Calculated properties

Nb5W4Mo (P4/mmm), (110) surface, 9.1 Å film by DFT-PBEsol -> surface energy per unit area 2.93 J/m²
CoAgAl2 (#164), (11-20) facet, 8.5 Å film by DFT-PBEsol -> surface energy per unit area 1.61 J/m²
Heusler HfNi2Al (#225), (1 1 0) facet, 6.4 Å film by HSE12s+SOC (remark: doubtful: it includes the strain energy of another functional's geometry) -> surface energy per unit area 1.84 J/m²
Nb6WRh (#139), (1 0 0) facet, 4.6 Å film by DFT-PBEsol -> surface energy per unit area 2.56 J/m²
La3IrPt (#12), (1 0 0) facet, 14.2 Å film by r²SCAN+SOC (remark: doubtful: it includes the strain energy of another functional's geometry) -> surface energy per unit area 0.79 J/m²
SrRuSb2 (#129), (1 0 0) facet, 8.7 Å film by r²SCAN+D3(BJ)-ATM -> surface energy per unit area 1.03 J/m²
CsRbHOCl (#8), (0 1 0) facet, 10.8 Å film by N12 (remark: doubtful: it includes the strain energy of another functional's geometry) -> surface energy per unit area 0.28 J/m²
YHOSe (#11), (1 0 0) facet, 5.1 Å film by SevenNet-l3i5+D3(BJ) (machine-learned potential) -> surface energy per unit area 0.59 J/m²